Calculated properties

Calculations on SrYRu<sub>2</sub>Si<sub>2</sub> (space group #99) with r²SCAN yield a wavelength of the reflectance dip of 660 nm and a reflectivity at the bottom of the spectral dip of 38 %. With r²SCAN, we obtain for BaSrAg (space group #107) a wavelength of the reflectance dip of 410 nm and a reflectivity at the bottom of the spectral dip of 31 %. Calculations on Mg<sub>2</sub>Ag<sub>2</sub>Zn (space group #12) with r²SCAN yield a wavelength of the reflectance dip of 610 nm and a reflectivity at the bottom of the spectral dip of 66 %. With r2SCAN+rVV10, we obtain for AuTeO<sub>4</sub> (space group #65) a wavelength of the reflectance dip of 480 nm and a reflectivity at the bottom of the spectral dip of 13 %.